Calculated properties

a-GaZnO (Ga:Zn = 1:5), O atom (neighbours Ga at 1.91 Å (which has 4 O), Zn at 1.92 Å (4 O), Zn at 1.97 Å (3 O), Zn at 2.06 Å (3 O); 2.77 Å from the defect) at an O vacancy (charge 0; the missing O was bonded to 4 Zn; nearest metals Zn at 1.6 Å, Zn at 1.7 Å, Zn at 1.7 Å, Zn at 1.9 Å and Zn at 3.7 Å), convolved with a 1 eV broadening function, energies calibrated on the observed peak of ZnO / r²SCAN with a full core hole (remark: such values missed their lab check; a learned potential made the glass) / onset of the O K-edge absorption (where the cross-section reaches 0.25 Mb) 531.99 eV / centroid of the O K-edge absorption (over 528 to 548 eV) 538.99 eV / peak energy of the O K-edge absorption (1st of 2 peaks) 537.3 eV / peak energy of the O K-edge absorption (2nd of 2 peaks) 546.2 eV
the gas-phase oxygen transfer Ir(Me-amd)(CO) + N2O → IrO(Me-amd)(CO) + N2, Me-amd: N,N'-dimethylacetamidinate / PW6B95-D3(BJ)//ωB97X-D3(BJ) (remark: the same calculation in ωB97M-V missed its lab check on transition metals' reaction enthalpies; strong spin-orbit coupling is left out) / reaction enthalpy at 298 K -208.8 kJ/mol
a-InGaO (In:Ga = 3:1), O atom (bonded to 1 In and 2 Ga; to 2 Ga without the defect; 2.45 Å from the defect) at interstitial H (charge -1; as H on metal; nearest metals Ga at 1.7 Å, In at 2.3 Å, Ga at 2.9 Å, Ga at 3.2 Å and In at 3.3 Å) / DFT-r2SCAN (remark: such values missed their lab check; a learned potential made the glass; usually not the lowest form at this charge) / quadrupole coupling C_Q of ¹⁷O -3.27 MHz / field-gradient asymmetry η 0.80
gas-phase abstraction pathway from Sn(CH3)4 + OH to Sn(CH2)(CH3)3 + H2O / transition-state theory with Eckart tunneling on CCSD(T)//ωB97X-D3(BJ) (remark: this method's rates of abstraction were about tenfold off measurements; its basis overbinds saddles with such heavy atoms, so the barrier is probably too low) / log10 of the rate constant in cm³ molecule⁻¹ s⁻¹ (100 °C, high-pressure limit) -12.7 / log10 of the rate constant in cm³ molecule⁻¹ s⁻¹ (200 °C, high-pressure limit) -12.5 / log10 of the rate constant in cm³ molecule⁻¹ s⁻¹ (300 °C, high-pressure limit) -12.4 / log10 of the rate constant in cm³ molecule⁻¹ s⁻¹ (400 °C, high-pressure limit) -12.2